{"compound": "Ni2Si", "space_group": "Pnma", "system": "bromine interstitial defect, secondary low-energy Br kick-out site at Si, 10 Ni + 1 Si nearest neighbours, ejected Si relocated to an Ni site, distorted Ni sublattice, 0.19 Å off nearest ideal Si site", "method": "DFT-r2SCAN", "d_min(Br-Ni) [Å]": 2.26, "d_min(Br-Si) [Å]": 2.93}